DFT results

crystal  system  method  remark  CTL (+1/-1) relative to the m-HfO₂ VBM [eV]
an O vacancy with added N near the interface of monoclinic HfO2(001) on amorphous SiO2  0.8 Å into the monoclinic HfO2 from interface 2  r²SCAN  one site in one model; the same calculation in HSE06 missed its lab check  1.75